Computed values

Formula, Case, Method, Remark, Energy barrier for migration in three dimensions [eV]
3C-silicon carbide, "interstitial tungsten diffusion, q = +1, unpaired electrons: 1", RPA+ on HSE06's orbitals, "HSE06's own value at that k-point differs by 0.38 eV from that with the cell's usual sampling, so the defect's levels disperse or its state differs; this method missed its lab check", 1.61